r²SCAN run on PrPdCd (P-62m) (remark: metallic, and in good metals electrons carry most of the heat) finished: carrier thermal conductivity at 300 K according to the Wiedemann–Franz law = 14 W/(m K), Pugh ratio (K/G) = 3.10, longitudinal speed of sound = 3.68 km s⁻¹, vt = 1.74 km s⁻¹, average sound velocity = 1.96 km s⁻¹, ΘD = 205 K, minimum phonon thermal conductivity = 0.49 W/(m K)